| formula | space group | case | method | net magnetic moment [μB/atom] |
|---|---|---|---|---|
| rhombohedral CsF6Os | R-3m | -0.5% [1-100] uniaxial strain | DD-RSH-CAM | 0.4 |
| rhombohedral AuFe | R-3m | - | DFT (LDA) | 1.4 |